First-principles data

r2SCAN, against HSE06's band edges gives interstitial nitrogen in Y3IrO6 (#148) a defect's acceptor level, above the valence-band top of 0.75 eV and a defect's deepest level, from the nearer band edge of 1.27 eV.